DFT results

With r2SCAN, we obtain for Si2 Ti1 (Cmcm, #63) (C49 structure with a < c < b, stretched along [001] under uniaxial stress) (remark: past the first instability in r2SCAN) an elastic strain energy per atom under a tensile strain of 15% of 208.0 meV/atom, an elastic strain energy per atom under a tensile strain of 17.5% of 264.0 meV/atom, an elastic strain energy per atom under a tensile strain of 20% of 322.0 meV/atom and an elastic strain energy per atom under a tensile strain of 22.5% of 380.2 meV/atom.
With r2SCAN, we obtain for an ordered alloy with Ni on 1 of 16 Cu sites in Cu (Fm-3m) (neutral Cu15Ni cell of symmetry Im-3m, in tension along [110], other stresses relaxed) an elastic strain energy per atom under a tensile strain of 1% of 0.5 meV/atom, an elastic strain energy per atom under a tensile strain of 2.5% of 3.1 meV/atom, an elastic strain energy per atom under a tensile strain of 5% of 10.6 meV/atom, an elastic strain energy per atom under a tensile strain of 6.2% of 15.2 meV/atom, an elastic strain energy per atom under a tensile strain of 7.5% of 20.0 meV/atom and an elastic strain energy per atom under a tensile strain of 8.8% of 24.8 meV/atom.
Calculations on Al3 Ni2 (P-3m1, #164) (D5₁₃ lattice, pulled along [2-1-10], other five stress components held at zero) with r2SCAN (remark: past the first instability in r2SCAN) yield an elastic strain energy per atom under a tensile strain of 17.5% of 227.9 meV/atom, an elastic strain energy per atom under a tensile strain of 20% of 281.2 meV/atom, an elastic strain energy per atom under a tensile strain of 22.5% of 335.4 meV/atom, an elastic strain energy per atom under a tensile strain of 25% of 389.4 meV/atom and an elastic strain energy per atom under a tensile strain of 27.5% of 442.4 meV/atom.
Calculations on Al3 Sc1 (Pm-3m, #221) (L12 structure, confined uniaxial strain perpendicular to (110), laterally clamped cell) with r2SCAN (remark: past the first instability in r2SCAN) yield an elastic strain energy per atom under a tensile strain of 24% of 278.2 meV/atom, an elastic strain energy per atom under a tensile strain of 27% of 326.5 meV/atom, an elastic strain energy per atom under a tensile strain of 30% of 376.0 meV/atom, an elastic strain energy per atom under a tensile strain of 33% of 426.4 meV/atom, an elastic strain energy per atom under a tensile strain of 36% of 477.3 meV/atom and an elastic strain energy per atom under a tensile strain of 39% of 528.1 meV/atom.